When an O atom (bonded to 1 In and 2 Ga; 3.10 Å from the defect) at interstitial H (charge -1; as H on metal; nearest metals Ga at 1.6 Å, Zn at 1.8 Å, Ga at 3.0 Å, Zn at 3.2 Å and Ga at 3.3 Å) in low-density amorphous InGaZnO4 (5.24 g/cm³) is calculated with HSE06 on r2SCAN geometries (remark: such values missed their lab check; a learned potential made the glass; usually not the lowest form at this charge), the quadrupole coupling C_Q of ¹⁷O is 4.96 MHz.

We ran HSE06 on r2SCAN geometries on an In atom (bonded to 6 O; 3.52 Å from the defect) at interstitial H (charge -1; as H on metal; nearest metals In at 1.9 Å, Zn at 1.9 Å, Zn at 3.0 Å, In at 3.1 Å and In at 3.3 Å) in non-crystalline In–Ga–Zn oxide with [In]:[Ga]:[Zn] = 5:1:6 (remark: such values missed their lab check, which had only other elements; a learned potential made the glass; usually not the lowest form at this charge; the sign means little, as η is near 1) and found that its quadrupole coupling C_Q of ¹¹⁵In is 154 MHz.

When H substituting for N (HN) in beta-Si3N4 [P6_3/m, hexagonal] (N site at Wyckoff position 2c (3-fold axis), q = +2) is calculated with GGA-PBEsol (remark: its small supercell probably lowers the symmetry), the distance from H to Si (the nearest Si) is 1.76 Å, the distance from H to Si (the 2nd nearest Si) is 1.77 Å and the distance from H to Si (the 3rd nearest Si) is 2.67 Å.

We ran ωB97M-V/SMD//B3LYP-D4 on the first transition state in the aqueous oxidation of the Si-Si bond of Si(OH)2F-SiH3 (a cluster model of silicon) by H2O2 (3 further explicit waters, etchant at 1 mol/L, multistep oxidation; at this point: Si-O forms and H transfer) and found that its Si-Si Wiberg bond order (bond to the leaving group) is 0.89, its intrinsic atomic orbital charge on the central Si is 1.54 e, its intrinsic atomic orbital charge on the leaving Si is 0.30 e and its Si-O Wiberg bond order (forming bond) is 0.35.

When gaseous HNC (name: hydrogen isocyanide) is calculated with PBE0-D3(BJ)//ωB97X-D3(BJ), the vertical ionization energy is 12.05 eV and the adiabatic ionization energy is 11.97 eV.

We ran r2SCAN-D4//PBE0-D3(BJ) on the gas-phase reaction SbH2(NEt2) → SbH + HNEt2 (remark: not checked against measurements; the products need a change of spin) and found that its activation enthalpy at 298 K (one step) is 146.6 kJ/mol.

We ran GGA-PBEsol on substitutional Ag (AgNi) in cubic Ni [Fm-3m, cubic] (remark: the same calculation in RPBE missed its lab check) and found that its isotropic principal value of the elastic dipole (positive if it expands the crystal) is 9.2 eV.

When the reaction La* + 3 F* + 2 HCl(g) → La vacancy + LaFCl2(g) + 2 HF(g) at a top La atom (originally bonded to 9 F) on LaF3 (0001) (in-plane supercell area: 1.33 nm2) is calculated with HSE06-D3(BJ)//r2SCAN+rVV10 (remark: r2SCAN+rVV10 missed its lab check on which materials etch), the overall reaction energy per atom removed is 5.80 eV.

When V_N near the Si4O5N2/Si(001) interface (d = 3.7 Å from interface 2 into a-Si4O5N2, local coordination 3 × Si) is calculated with r2SCAN meta-GGA (remark: one site in one model; shallow levels aren't counted; the defect moves or rebonds away from this site), the stable charge across the gap of Si is 1 e.

When an O atom (bonded to 5 Y at 2.17 to 2.79 Å; 5.0 Å into the amorphous Y2O3 from the interface) in a stack of amorphous Y2O3 on an amorphous SiO2 substrate is calculated with PBEsol ΔSCF on HSE06 geometries (remark: atoms' shifts narrowly missed their lab check; one small model of the interface), the core-level O 1s binding-energy shift (relative to the mean line inside the amorphous Y2O3) is 0.28 eV, the initial-state part of the O 1s shift (relative to the mean line inside the amorphous Y2O3) is 0.31 eV and the final-state (screening) part of the O 1s shift (relative to the mean line inside the amorphous Y2O3) is -0.03 eV.

We ran ωB97M-V//r2SCAN+rVV10 on hexafluoroacetylacetone (enol) adsorbed on AlN(0001), with NH2 on three in four of the top Al atoms and NH3 on the rest (coverage 1.00 per nm², intact) (remark: not checked against measurements; the slab has an unscreened polarization field; at best metastable, as a reacted form is lower in r2SCAN+rVV10) and found that its adsorption energy (negative if bound) is -0.74 eV.

We ran HSE06 on r2SCAN geometries on a Zn atom (bonded to 3 O; to 4 O without the defect; 1.60 Å from the defect) at an O vacancy (charge 0; the missing O was bonded to 4 Zn; nearest metals Zn at 1.6 Å, Zn at 1.7 Å, Zn at 1.8 Å, Zn at 1.9 Å and Zn at 2.7 Å) in amorphous In-Ga-Zn oxide (In:Ga:Zn = 1:3:6) (remark: such values missed their lab check; a learned potential made the glass) and found that its quadrupole coupling C_Q of ⁶⁷Zn is 15.8 MHz.

We ran PBE0-D3(BJ)//ωB97X-D3(BJ) on the gas-phase dissociative ionization e⁻ + WOCl4(OMe2) → WOCl3(OMe2) + Cl⁺ + 2 e⁻ (remark: not checked against measurements) and found that its thermochemical threshold energy at 0 K is 15.60 eV.

We ran r2SCAN+rVV10 on a free-standing (110) slab of polar orthorhombic (Pca21) ZrO2 with 6 cation layers (bare slab, polar direction along c) (remark: not checked against measurements; the k-mesh can miss a band edge) and found that its electron affinity (from the bulk band edge, mean of both faces) is 1.73 eV.

We ran r2SCAN+rVV10 on tetragonal (P42/nmc) HfO2 with Cr on 18.8% of the cation sites and compensating vacancies on 4.69% of the O sites (stress-free, one quasi-random Hf26Cr6O61 cell) (remark: the tetragonal cell is distorted, and is tetragonal only on average) and found that its volume per cation site is 32.04 Å³ and its net spin moment of the cell (from a start with parallel spins) is 18 μB.

We ran r2SCAN meta-GGA on an In atom (with a share of the trapped electrons; neighbours O at 2.11, 2.13, 2.21 and 2.25 Å; nearest metal Zn at 2.74 Å; 2.8 Å from the defect) at interstitial H (charge -1; as a hydroxyl; nearest metals Zn at 2.3 Å, Ga at 2.5 Å, Zn at 2.6 Å, In at 2.8 Å and Zn at 2.9 Å) in amorphous In-Ga-Zn oxide (In:Ga:Zn = 4:2:3) (remark: not checked against measurements; a learned potential made the glass; it may ionize in a larger cell; metals trap two of the electrons, and in HSE06 such forms are almost never as stable as charge +1; includes a lasting rearrangement of the glass; without the cell's charged background, about 0.2 eV higher per unit of positive charge; with the core hole its sign may differ) and found that its initial-state In 1s binding-energy shift (relative to its element's mean in the defect-free film) is -0.26 eV and its initial-state In 1s binding-energy shift (relative to the same atom without the defect) is 0.02 eV.